Mg$_2$Sc$_2$O$_5$ [No. 15] was studied in r²SCAN, where its volumetric mass density equals 3.81 g/cm3 and its cohesive energy E$_c$ equals 6.22 eV per atom.
The (01$\bar{1}$5) facet of corundum-type Rh$_2$O$_3$ was studied in r2SCAN+rVV10, where its surface energy σ equals 2.28 J/m².
The (151) facet of PdPt$_5$ [No. 65] was studied in r²SCAN, where its work function φ equals 5.51 eV.
Within band alignment (HSE06, as a correction to r2SCAN+rVV10), the (11$\bar{2}$0) facet of 6H-SiC (atoms: as cut, against: water) is found to have a band-edge margin for hydrogen production at pH 7 with the HSE06 hybrid functional of 0.73 eV, a VBM offset below the O₂/H₂O redox level at pH 7 (HSE06) of 0.96 eV and a lesser of the available HER and OER overpotentials in neutral water at the HSE06 level of 0.73 eV.
Cs$_3$Mg$_2$F$_7$ [No. 139] was studied in r2SCAN+rVV10, where its ΔE$_f$ equals -3.45 eV per atom.
CsScPt3 [P-3m1] was studied in r2SCAN+rVV10, where its volume per atom equals 35.8 Å^3/atom.
The (010) facet of Zn$_{15}$Hf$_{16}$OsO$_{48}$ [No. 1] was studied in r²SCAN (remark: may be polar), where its surface energy σ equals 1.71 J/m².
BaPdTe$_2$ [No. 63] (elements: metals) was studied in r²SCAN, where its minimum swap energy ΔE$_{swap}$ over pairs of unlike atoms equals 1.60 eV.
Within r2SCAN+rVV10, Tl$_2$SiSe$_3$ [No. 2] is found to have a ΔE$_f$ of -0.55 eV per atom.
Within r2SCAN, from the Fermi surface, AcAl$_4$ [No. 139] is found to have an average unscreened plasma frequency of 4.84 eV.
The (111) facet of Ac$_2$AgS [No. 63] was studied in r2SCAN+rVV10, where its surface energy σ equals 0.83 J/m².
ordered AgAlSe$_{0.5}$S$_{1.5}$ [No. 5] was studied in HSE06, where its ΔE$_f$ equals -0.87 eV per atom.